formula  space group  case  method  mean electron effective mass [m_e]
monoclinic Sn3GeSe4  Pm, #6  -  r2SCAN+rVV10  0.28
monoclinic yttrium scandium indium nitride (YSc3InN5)  Cm, #8  +3.6% [010] uniaxial strain, lateral dimensions fixed  DFT (LDA)  0.41